Simulation summary

[r2SCAN+rVV10] CrVTe4 [P-6m2]: magnetic moment per atom = 0.17 μB per atom
[r²SCAN] (1-10)-oriented Bi6RuO12 surface [P-1]: surface energy per unit area = 0.29 J m-2
[r²SCAN] Fe5Pd [P-3m1]: maximum local magnetic moment = 3.06 μ_B, net magnetization = 2.27 T, modulus of the electron spin polarization P(E_F) = 33 %, min(E_non-FM) − E_FM = 102 meV per magnetic atom
[r²SCAN] ZnAl2S4 [Cm]: calculated direct gap E_g^dir = 3.34 eV
[r2SCAN+U+rVV10] CoCrF7 [I-4]: formation energy = -2.36 eV atom⁻¹
[r²SCAN] ScZrTaN4 [P4122], non-spin-polarized: formation energy = -1.64 eV atom⁻¹
[r²SCAN] orthorhombic perovskite CaCrO3: magnetic moment per atom = 0.00 μB per atom
[r2SCAN+rVV10] LiGeTe2 [P2/m]: calculated direct gap E_g^dir = 0.06 eV